First-principles data

low-density amorphous InGaZnO₄ (4.75 g/cm³), O atom (neighbours Ga at 1.85 Å (which has 4 O), Ga at 1.86 Å (4 O), Ga at 1.97 Å (4 O)), defect-free, quenched sample 8, 1 eV broadening, energy scale calibrated to ZnO's measured peak
functional: LAK with a full core hole on r2SCAN geometries
remark: such values missed their lab check; a learned potential made the glass
rising-edge energy at 0.25 Mb in the O K-edge absorption spectrum: 532.75 eV
O K-edge XAS intensity-weighted average energy (IWAE, 528–548 eV): 538.73 eV
O K-edge XAS peak position (1st of 2 peaks): 535.1 eV
E_peak (O K-edge XAS, 2nd of 2 peaks): 539.9 eV

Si, substitutional Ge impurity neighboring a substitutional Pt impurity, net spin 0 μB at charge 0 and 1 μB at charge -1
functional: HISS
remark: the spin is unsure; the pair isn't bound at some charges; other motions may carry the capture; the carrier changes its orbital on the way; such barriers missed their lab check, and real ones can be far lower
Marcus hole-capture barrier, q = -1: 1.42 eV

S-decorated O vacancy near the interface of amorphous HfO₂ on amorphous InGaZnO₄, 0.8 Å into the amorphous InGaZnO4 from interface 1
functional: HSE06
remark: one site in one model; the passivant doesn't stay bonded at the defect
integrated spin density in charge state +6: 0.00 μ_B
shortest bond length of the S atom, to O, charge state +6: 1.487 angstrom
IAO charge of the S atom, charge state +6: 1.70 e

the gas-phase dissociation Mn(OH)(Me-amd) → Mn(Me-amd) + OH, Me-amd: N,N'-dimethylacetamidinato
functional: ωB97M-V//ωB97X-D3(BJ)
remark: not checked against measurements
D_0: 4.50 eV

(0001) face of bare ruthenium, ordered monolayer of the thiol C6HF5S (R-SH → RS* + ½ H2, R = pentafluorophenyl), 2.65 molecules per nm², 1 per cell
functional: BEEF-vdW on rev-vdW-DF2 geometries
remark: not checked against measurements; a ring has leant over, and binds through its carbons
SAM formation energy per molecule vs the unfunctionalized surface and gas-phase precursor (negative if exothermic): -1.69 eV

reaction Ir(EtCp)(chd)* → Ir(cyclo[C(CHCH3)CHCHCHCH])(chd)* + H* on Ir(111) precovered with 5.6 NH per nm², 1.61 nm² cell, chd: 1,3-cyclohexadiene
functional: rev-vdW-DF2
remark: this method missed its lab check on clean surfaces' barriers; the layer rearranges into a lower form than its reference; the barrier may be too high, as the path starts above the reactants' lowest state; counts from the reactant's rearranged layer; the top may be too high, as its layer is in a higher form than the reactant's; the search may have missed a lower arrangement of the layer
activation energy from the adsorbed reactant: 1.39 eV

elementary step CHC* → CH* + C* on C54-TiSi₂(131) with Si/Ti termination (indexed with a < b < c)
functional: RPBE//rev-vdW-DF2
activation energy from the adsorbed reactant: 1.37 eV

gas-phase ion-pair formation e⁻ + MnEt(CO)4 → Mn(CO)4⁻ + C2H5⁺ + e⁻
functional: B2GP-PLYP-D3(BJ)//ωB97X-D3(BJ)
remark: not checked against measurements
0 K thermochemical limit for the reaction: 7.77 eV

•Si≡C3 defect near the interface of SiO₂ on polar-face 4H-SiC in model 3, 0.6 Å into the 4H-SiC from interface 1, the Si face, (0001), of 4H-SiC against SiO2, total charge 0, reaction: Si• + HF → Si-F + H
functional: RPBE
remark: one path at one site in one model; not checked against measurements
reaction energy at infinite separation of reactants and products: -0.24 eV

amorphous-phase GeSe, one H2 molecule
functional: transition-state theory on rev-vdW-DF2 on r2SCAN+rVV10 geometries
remark: not checked against measurements; a learned potential made the glass; uncertain by an order of magnitude or more; a real film may be far more permeable; in some cells the top is approximate, as no saddle converged, or a lower path may be missing
base-10 logarithm of the dilute-gas permeability P in mol/(m s Pa) at 25 °C, median across 5 cells: -27.0
base-10 logarithm of the dilute-gas permeability P in mol/(m s Pa) at 200 °C, median across 5 cells: -21.7
base-10 logarithm of the dilute-gas permeability P in mol/(m s Pa) at 400 °C, median across 5 cells: -19.0

water-induced Si–H scission in the Si model cluster SiH(SiH₃)(OH)-H under aqueous conditions, 3 further explicit waters, in pure water, associative path
functional: ωB97M-V/SMD//B3LYP-D4
remark: this method missed its lab check
ΔG of the reactant complex vs. separated reactants (25 °C): 16.7 kJ mol⁻¹
ΔG(INT) vs. separated reactants (adduct, 25 °C): 94.7 kJ mol⁻¹
free energy of the second transition state (Si–H bond breaking and hydrogen transfer) with respect to the isolated reactants at 25 °C: 105.5 kJ mol⁻¹
G_rel of the product complex (25 °C, reference: infinitely separated reactants): -71.0 kJ mol⁻¹

gaseous Mg(NEtMe)2⁺, doublet, cation of: bis(ethylmethylamido)magnesium
functional: ωB97X-D3(BJ)
Mg Hirshfeld charge: 0.65 e
least positive Hirshfeld charge on one ethylmethylamido ligand: -0.13 e
most positive Hirshfeld charge on one ethylmethylamido ligand: 0.48 e
Hirshfeld spin population on the Mg atom: 0.03
lowest Hirshfeld spin population on one ethylmethylamido ligand: 0.02
highest Hirshfeld spin population on one ethylmethylamido ligand: 0.96

near-interface V_P, fully strained (pseudomorphic) In₀.₅Ga₀.₅P on GaAs(001), 3.5 Å into the In0.5Ga0.5P from interface 1, at a site bonded to 2 Ga + 2 In
functional: HSE06
remark: one site in one model
integrated spin density in charge state 0: 1 μ_B
shortest In-In distance across the vacancy in charge state 0: 3.00 angstrom
largest atomic Hirshfeld spin population, on Ga, charge state 0: 0.36 μ_B

the aqueous equilibrium [Mg(C3H2O4)(H2O)4] ⇌ [Mg(C3H2O4)(OH)(H2O)3]⁻ + H⁺, ligand, in any protonation state: malonate
functional: LC-ωPBE-D3(BJ)/SMD//B3LYP-D4 with no outer waters and a literature proton hydration energy
remark: the same calculation in ωB97M-V/SMD missed its lab check; the method's mean absolute error on like measurements is 4.1 log units
pK_a at 25 °C: 17.0

formation of [MoO₃(C₂H₃O₂)(C₂H₄O₂)]⁻ from aqueous [MoO₂(C₂H₃O₂)(C₂H₄O₂)(OH)(H₂O)] with release of H₂O and H⁺, ligand, in any protonation state: acetate
functional: ωB97M-V/SMD//B3LYP-D4 with 12 explicit outer waters
remark: this method missed its lab check; the method's mean absolute error on like measurements is 1.6 log units
pK_a at 25 °C: 2.1
standard reaction Gibbs energy at 25 °C: 11.9 kJ mol⁻¹

transition state of the gas-phase abstraction Ru(acac)3 + CH3 → Ru(CH3C(O)CHC(CH2)O)(acac)2 + CH4, triplet path; acac: acetylacetonate
functional: ωB97X-D3(BJ)
magnitude of ν_imag: 1683 cm^-1
net charge of the first reactant fragment from Hirshfeld population analysis: -0.01 e
net spin population on the first reactant fragment: 1.46

Al₃Ni₂ (P3̄m1, #164), vacancy-assisted Cr migration, on Al's site, paired with a vacancy of Al, rich limits set by the pure elements or spontaneous vacancies, ignoring other compounds
functional: optB86b-vdW on r2SCAN geometries
remark: the same calculation in r2SCAN missed its lab check; an upper bound; diffusion in real samples may be far faster
Ni-rich activation energy for diffusion via equilibrium vacancies: 2.48 eV
Al-rich activation energy for diffusion via equilibrium vacancies: 3.51 eV

TaN (P6̄m2, #187), Arᵢ diffusion, at rest Ar takes a site of N and pushes that atom out, in the slowest direction, within the (001) plane
functional: r2SCAN + harmonic transition-state theory
remark: not checked against measurements; the small cell strains the interstitial, raising its energy; a lower, broken-up form of the interstitial isn't counted; the small cell strains the saddle, raising its energy; a lower path may have been missed; most of the impurity would be trapped at vacancies, so a measured diffusivity would be lower; reaching this path from the most stable site may cost more
log₁₀ D (D in m²/s) at 100 °C: -50.8
log₁₀ D (D in m²/s) at 400 °C: -31.2
log₁₀ D (D in m²/s) at 800 °C: -22.1
apparent activation energy of the diffusion coefficient at 400 °C: 3.26 eV
log10 of the diffusion pre-exponential factor D0 (m²/s) at 400 °C: -6.8

W (Im3̄m, #229), randomly placed Ti atoms on W sites, 3.0 per 100 lattice sites, atoms at rest, averaged over directions
functional: LDA + Kubo-Greenwood on PBEsol geometries
remark: the extrapolation to zero broadening is over 20% unsure; spin-orbit coupling, which is left out, would probably raise it
residual resistivity ρ0: 2.8 μΩ cm
residual resistivity per unit defect concentration: 0.93 μΩ cm per % of sites

a-InGaO (In:Ga = 3:1), O atom (bonded to 3 In; 2.93 Å from the defect) at an O vacancy (charge +2; the missing O was bonded to 3 In; nearest metals In at 2.4 Å, In at 2.6 Å, In at 2.8 Å, In at 2.8 Å and Ga at 2.9 Å)
functional: LAK on r2SCAN geometries
remark: such values missed their lab check; a learned potential made the glass
¹⁷O quadrupole coupling constant (C_Q): 4.78 MHz

an O vacancy near the interface of amorphous La2O3 on amorphous HfO2, 4.5 Å into the amorphous La2O3 from interface 2, at a site bonded to 4 La, Fermi level at the VBM of amorphous La2O3, against O2 molecules
functional: r²SCAN
remark: one site in one model; a lower electronic state wasn't relaxed; not checked against measurements
defect formation energy E_f for q = 0: 6.87 eV

β-Ga₂O₃ (C2/m, #12), Li on the Ga site neighboring Zn on the Ga site, charge 0, spin 1/2, on the Ga site with 4 O at a mean 1.84 Å and the Ga site with 4 O at a mean 1.84 Å, about C1 symmetry, nucleus: Zn with 4 O at 1.87 to 2.13 Å, part of the defect, 3.2 Å from the atom with the most spin
functional: HSE06
remark: the isotropic part lacks core polarization
isotropic hyperfine coupling constant of ⁶⁷Zn: -8.31 MHz
b(⁶⁷Zn) (hyperfine convention A∥ = a + 2b): -0.49 MHz

an O vacancy with 2 N in place of 2 O beside it near the interface of amorphous Al2O3 on amorphous SiO2, 0.6 Å into the amorphous Al2O3 from interface 1
functional: TASK
remark: one site in one model; includes a wider rearrangement of the stack; the same calculation in HSE06 missed its lab check
thermodynamic charge-state transition energy (0/-1) measured from the valence band top of amorphous Al₂O₃: 3.49 eV
thermodynamic charge-state transition energy (-1/-2) measured from the valence band top of amorphous Al₂O₃: 4.86 eV

the aqueous oxidation of the Si-H bond of Si(GeH3)3-H (a cluster model of SiGe) by H2O2 with NH3, 3 further explicit waters, etchant at 1 mol/L, its parts already together, multistep oxidation
functional: ωB97M-V/SMD//B3LYP-D4
remark: this method missed its lab check; probably too high, as this functional overestimates saddles with a long O-O bond
free energy of the second transition state (H–O bond forming, Si–H and O–O bonds breaking, hydrogen transfer) with respect to the isolated reactants at 25 °C: 121.5 kJ mol⁻¹